Crystal, System, Method, Remark, Result
the aqueous cleavage of the Ti-N bond of TiF3-NHTi(OH)3 (a cluster model of the oxidised surface of a nitride of Ti) by F⁻, "3 further explicit waters, etchant at 1 mol/L, a path on which the metal first binds the new group", ωB97M-V/SMD//B3LYP-D4, "this method missed its lab check; the metal has fewer neighbors than in many solids, so may react far more easily than its film; the metal may hold too few waters; ωB97M-V's barriers on metals are below measured ones; forms with a further bridge, which can be much lower, were left out", maximum Gibbs energy rise from the reactants or any minimum to a later transition state at 25 °C 34.4 kJ/mol; log10 of the per-bond transition state theory rate in s⁻¹ at 25 °C in 1 M etchant 6.8
clean Rh(111) surface, "C atom (bonded to H and 2 C, and to Rh of the surface; one of 3 alike) of intact adsorbed Ru(EtCp)2, at a coverage of 1.01/nm²", RPBE ΔSCF on r²SCAN+rVV10 geometries, "not checked against measurements; partly dissociated, with a bond stretched by over 18%", "core-level C 1s binding-energy shift (relative to C bonded to H, 2 C and Ru in gaseous Ru(EtCp)2, a mean over 3 such atoms, after adding the adsorbate-free surface's work function) -0.60 eV"